DFT results

When a neutral Ca-on-Al antisite defect (Ca_Al) (next to 6 Al and 4 Ni) in CaNi5Al7 [#44] (supercell size: 26 atoms, reference: pure elements) is calculated with MACE-MPA-0 (machine-learned potential), the ΔEf is 2.98 eV.
We ran HSE on CsK3H4S2Se2 [#1] and found that its calculated Eg is 3.90 eV.
We ran HSE on the (101) surface of Nb2Rh [I4/mcm] (4.0 Å film) and found that its workfunction is 4.11 eV.
We ran HSE on substitutional Rh (Rh_Ge) in Ge [#164] (1/36 substitution) (remark: doubtful: the k-mesh, or the interpolation on it, may be too coarse) and found that its total magnetization of the cell is 1 μ_B and its maximum local spin moment is 0.034 μ_B.
When a (10-10)-oriented surface of FeCo5 [#164] (10.2 Å thick film) is calculated with GGA-PBEsol (remark: doubtful: the cells may differ in a second way, such as a distortion that only some of them made, so their differences needn't come from the stated change), the net spin moment is 1.84 μB per atom.
When RhPt2Cu2Ni3 [#12] is calculated with HSE (remark: doubtful: it includes the strain energy of another functional's geometry), the mixing enthalpy with respect to I4/mmm RhPt2Cu5 and I4/mmm RhPt2Ni5 is 190.5 meV per atom.
We ran GGA-PBEsol on substitutional Co on the Zr site (Co_Zr) in AlB2-type ZrB2 [#191] (1/8 substitution) and found that its ΔE_sub is 4.72 eV.
When substitutional Mo on the Ti site (Mo_Ti) in HfW2TiSi4 [#6] (1/4 substitution) is calculated with r²SCAN, the lattice constant a is 4.870 Å, the length of lattice vector b is 4.026 Å, the lattice parameter c is 6.099 Å, the mean dopant–neighbour distance over the 7 closest atoms is 2.668 Å and the relative change in mean atomic volume is -0.457 %.
When Pb3SnO6 [#148] is calculated with GGA-PBEsol, the me* is 1.81 m0.
When a (001)-oriented surface of Sc2S3 [#70] (10.9 Å thick film) is calculated with HSE, the surface energy σ is 0.53 J/m2.
We ran SOGGA on a (001)-oriented surface of Sr2La2O5 [#64] (13.6 Å thick film) and found that its ionization potential is 3.95 eV.
When a (110)-oriented film of Zr2NbIn (about 12 Å thick, with tin in place of the outermost indium) is calculated with GGA-PBEsol, the DOS near EF (about ±0.2 eV) is 1.213 states/eV per atom.
We ran r²SCAN on a (100)-oriented surface of Cd2SnGeP4 [#82] (14.5 Å thick film) and found that its average nearest-neighbor distance is 2.397 Å, its extent of the slab's atomic coordinates along the surface normal is 14.54 Å and its minimum interatomic distance is 2.209 Å.
We ran GGA-PBEsol on a neutral Cl interstitial (Cl_i) in VH4O2Cl2 [#12] (supercell size: 45 atoms, reference: pure elements) (remark: not the ground state; doubtful: the cell isn't fully relaxed) and found that its ΔEf is -1.31 eV.
When a (001)-oriented surface of ordered CoSn0.5Ge0.5 [#14] (10.7 Å thick film) is calculated with HISS, the net spin moment is 0.74 μB per atom.
When a (110)-oriented surface of Ir4RhAl5 [#123] (8.5 Å thick film) is calculated with DFT-LDA (remark: doubtful: it includes the strain energy of another functional's geometry), the surface energy σ is 2.46 J/m2.